First-principles data

Within r2SCAN shifted to the HSE06 gap, cuprous hexafluorophosphate (space group Fm-3m, #225) is found to have a long-wavelength refractive index of 1.39, an electronic dielectric constant of 1.95, a refractive index n (λ = 589 nm) of 1.41, an Abbe number (ν_d) of 50, a threshold energy for direct absorption of 1 per micrometer of 3.90 eV and a calculated absorption onset relative to the band gap of 0.42 eV.
TiCuKTeSe2 (space group Cmcm, #63) was studied in HSE, where its calculated band gap equals 0.00 eV.
SnPd5As (space group P4/mmm, #123) was studied in r²SCAN, where its bulk elastic modulus equals 160 GPa.
Within r2SCAN+rVV10, YAgCs2I6 (space group Fm-3m, #225) is found to have a distance to the convex hull of 17 meV per atom, a cohesive energy of the solid of 3.21 eV/atom, a ρ_calc of 4.75 g/cm³ and an E_form (SOC) of -1.419 eV/atom.
AlLaTe3 (space group C2/m, #12) was studied in r2SCAN+rVV10, where its Pugh's ductility index (B/G) equals 2.09, its longitudinal speed of sound equals 3.57 km/s, its shear-wave speed c_s equals 1.93 km/s, its Debye-averaged speed of sound equals 2.15 km/s, its Debye temperature (Θ_D) equals 200 K and its κ_min equals 0.40 W/m·K.
C14H16Ag2F6N6O8S2 (space group C2/m, #12) was studied in r2SCAN+rVV10, where its ΔH_f equals -0.56 eV/atom.
C6H4Cl8N2P4 (space group P21/c, #14) was studied in HSE, where its calculated smallest valence-to-conduction band separation at the same k-point equals 4.33 eV and its calculated band-gap energy (incl. SOC) equals 4.27 eV.
Within r2SCAN+rVV10, C10H8CdCl2I2N2 (space group P21/c, #14) is found to have an electron effective mass m_e* at 19° from a of 4.9 mₑ, an electron m* at 19° relative to the a–b plane normal of 7.4 mₑ and an electron m* (∥ b) of 19 mₑ.
Ga9Ni2Ca (space group P6/mmm, #191) was studied in r²SCAN, where its bulk elastic modulus equals 78 GPa.
CoFe3Zr2 (space group P63/mmc, #194) was studied in r²SCAN, where its calculated band gap equals 0.00 eV.
Within HSE, CsCoCrCl6 (space group C2) is found to have a calculated smallest valence-to-conduction band separation at the same k-point of 3.89 eV.
CaAu2In3 (space group Pmc21) was studied in r²SCAN, where its R at λ = 450 nm equals 67 %, its R at λ = 550 nm equals 69 %, its R at λ = 633 nm equals 73 % and its R at λ = 650 nm equals 73 %.
MnCa3O4 (space group C2/m, #12) was studied in r2SCAN+U, where its largest magnetic moment from the spin density integrated over an atomic sphere equals 4.34 μB.
Within r²SCAN, SnGaIrCa (space group Amm2, #38) is found to have a C44 of 32.2 GPa, a C55 of 40.2 GPa and a C66 of 72.9 GPa.
CuBaSb (space group I41md, #109) was studied in r2SCAN+rVV10, where its in-plane (ab) electron effective mass equals 0.16 mₑ and its electron effective mass along [001] equals 0.19 mₑ.
Within r²SCAN, Al5Rh2Ac (space group Immm, #71) is found to have a V/N of 18.9 Å^3/atom.